We ran PBEsol+SOC on ReSTe [I-4m2] and found that its computed energy separation between the highest filled and lowest empty states is 0.000 eV.

We ran LDA on neutral Ge on the Ag site in AgCuGeHgTe₄ [I4̄, No. 82] (32-atom supercell) and found that its computed energy separation between the highest filled and lowest empty states is 0.000 eV.

We ran HSE06 on substitutional Sn on the In site (next to 1 N) in As₂In₄NP [Pmm2, No. 25] (site fraction 1/16) and found that its computed energy separation between the highest filled and lowest empty states is 0.000 eV.

We ran B3PW91 on substitutional Br on the S site (site 1 of 3) in BaGaS₄Sb [P2₁/m, No. 11] (site fraction 1/16) and found that its computed energy separation between the highest filled and lowest empty states is 0.000 eV and its maximum spin magnetic moment on a single atom is 0.172 Bohr magnetons.

When a neutral S vacancy (site 2 of 5) in Cd6HgS5Se2 [R3m] (42-atom cell) is calculated with LDA, the computed energy separation between the highest filled and lowest empty states is 0.113 eV.

We ran HSE06 on a neutral Cr vacancy in chromium disilicide (CrSi₂) [Fddd, No. 70] (36-atom supercell) and found that its computed energy separation between the highest filled and lowest empty states is 0.000 eV.

When substitutional Te on the Ga site in zinc blende gallium antimonide [F4̄3m, No. 216] (site fraction 1/16) is calculated with HSE06, the computed energy separation between the highest filled and lowest empty states is 0.000 eV.

We ran PBEsol on V substituting for Sn in Ag2HgSnSe4 [Pmn21] (1 in 4) and found that its computed energy separation between the highest filled and lowest empty states is 0.000 eV.

We ran LDA on substitutional Mg on the Ga site (site 3 of 3) in AlGa₃P₂Sb₂ [Pm, No. 6] (site fraction 1/12) and found that its computed energy separation between the highest filled and lowest empty states is 0.000 eV.

We ran PBEsol on In6GaP4As3 [Cm] (remark: doubtful: it relaxed to a cell whose proportions differ from the given one's by over 8%) and found that its computed energy separation between the highest filled and lowest empty states is 0.154 eV.

When neutral Ru on the La site (4-fold site) in Ga₂La₅Ru₃ [I2₁3, No. 199] (40-atom supercell) is calculated with HSE06, the computed energy separation between the highest filled and lowest empty states is 0.000 eV.

When substitutional Cr on the Cu site in chalcopyrite copper gallium diselenide [I4̄2d, No. 122] (site fraction 1/8) is calculated with HSE06, the computed energy separation between the highest filled and lowest empty states is 0.668 eV, the net spin magnetic moment per cell is 5 Bohr magnetons and the maximum spin magnetic moment on a single atom is 4.106 Bohr magnetons.

We ran HSE06 on substitutional Br on the O site in Ag₃NO₃Se [R3c, No. 161] (site fraction 1/12) and found that its computed energy separation between the highest filled and lowest empty states is 0.000 eV.

We ran HSE06 on a neutral O vacancy in iron oxybromide (FeOBr) [P2/c, No. 13] (24-atom supercell) and found that its computed energy separation between the highest filled and lowest empty states is 1.098 eV, its net spin magnetic moment per cell is 0.000 Bohr magnetons and its maximum spin magnetic moment on a single atom is 4.040 Bohr magnetons.

We ran DD-PBE0 on Nb substituting for Cd in chalcopyrite CdSiAs2 [I-42d] (1 in 10) and found that its computed energy separation between the highest filled and lowest empty states is 0.199 eV, its net spin magnetic moment per cell is 1 Bohr magnetons and its maximum spin magnetic moment on a single atom is 0.636 Bohr magnetons.

We ran r2SCAN+rVV10 on In6AlAs4Sb3 [Cm] and found that its computed energy separation between the highest filled and lowest empty states is 0.000 eV.

We ran HSE06 on substitutional Ru on the S site (site 2 of 3) in hafnium trisulfide (HfS₃) [P2₁/m, No. 11] (x_Ru = 16.7%) (remark: doubtful: the moment doesn't fit the electron count, so bands are partly filled on this k-mesh) and found that its computed energy separation between the highest filled and lowest empty states is 0.000 eV, its net spin magnetic moment per cell is 0.833 Bohr magnetons and its maximum spin magnetic moment on a single atom is 0.620 Bohr magnetons.

We ran HSE06 on substitutional Zr on the Ti site in F₉MnTi₂ [P3̄m1, No. 164] (x_Zr = 16.7%) and found that its computed energy separation between the highest filled and lowest empty states is 1.865 eV, its net spin magnetic moment per cell is 18 Bohr magnetons and its maximum spin magnetic moment on a single atom is 4.392 Bohr magnetons.

When substitutional Sn on the As site in AsFO [Pna2₁, No. 33] (site fraction 1/8) is calculated with DD-r2SCANH, the computed energy separation between the highest filled and lowest empty states is 4.115 eV, the net spin magnetic moment per cell is 1 Bohr magnetons and the maximum spin magnetic moment on a single atom is 0.462 Bohr magnetons.

We ran HSE06 on substitutional Ga on the Ge site in Cl₆GeLi₂Pb [R3, No. 146] (site fraction 1/4) and found that its computed energy separation between the highest filled and lowest empty states is 1.651 eV, its net spin magnetic moment per cell is 1 Bohr magnetons and its maximum spin magnetic moment on a single atom is 0.436 Bohr magnetons.

When a neutral Sn interstitial in ZrSnS2Te2 [Cm] (24-atom cell) is calculated with PBEsol, the computed energy separation between the highest filled and lowest empty states is 0.000 eV.

We ran PBEsol+SOC on epsilon-iron monosilicide and found that its computed energy separation between the highest filled and lowest empty states is 0.110 eV.

When substitutional Ca on the La site in orthorhombic perovskite lanthanum gallate (site fraction 1/8) is calculated with RS-DDH, the computed energy separation between the highest filled and lowest empty states is 0.000 eV, the net spin magnetic moment per cell is 1 Bohr magnetons and the maximum spin magnetic moment on a single atom is 0.070 Bohr magnetons.

We ran HSE06 on neutral Ba on the Bi site in AgBaBiS₃ [P2₁/m, No. 11] (24-atom supercell) and found that its computed energy separation between the highest filled and lowest empty states is 0.000 eV.